First-principles data

Q: What does r2SCAN+rVV10 give for a free-standing (111) slab of monoclinic (P21/c) HfO2 with 5 cation layers (each surface carrying 3 added H2O per 49 Å²) (remark: not checked against measurements)?
A: The surface relaxation of the metal-layer spacing d_1,2 compared with the bulk crystal (first layer outermost, mean of both surfaces) is 0.4 % and the surface relaxation of the metal-layer spacing d_2,3 compared with the bulk crystal (first layer outermost, mean of both surfaces) is 0.2 %.

Q: What does r2SCAN+rVV10 give for a free-standing (-101) slab of monoclinic (P21/c) ZrO2 with 5 cation layers (zero adsorbate coverage) (remark: this method missed its lab check)?
A: The surface relaxation of the metal-layer spacing d_1,2 compared with the bulk crystal (first layer outermost, mean of both surfaces) is -13.1 % and the surface relaxation of the metal-layer spacing d_2,3 compared with the bulk crystal (first layer outermost, mean of both surfaces) is -3.2 %.

Task: estimate the r2SCAN+rVV10 result for a substrate-free Hf0.5Zr0.5O2 film with a thickness of 5 cation layers, cut parallel to the (111) plane of the polar Pca21 crystal (polar axis c, Hf and Zr in alternate planes, at -3% biaxial strain, with 1 × (OH⁻ added on the positive face and H⁺ added on the negative face) per 43 Å² cell) (remark: not checked against measurements).
Answer: bulk-referenced out-of-plane strain between cation planes 1 and 2 (labeled from the face with positive bound polarization charge) 0.1 %, bulk-referenced out-of-plane strain between cation planes 2 and 3 (labeled from the face with positive bound polarization charge) -0.3 %, bulk-referenced out-of-plane strain between cation planes 3 and 4 (labeled from the face with positive bound polarization charge) 0.1 % and bulk-referenced out-of-plane strain between cation planes 4 and 5 (labeled from the face with positive bound polarization charge) -0.1 %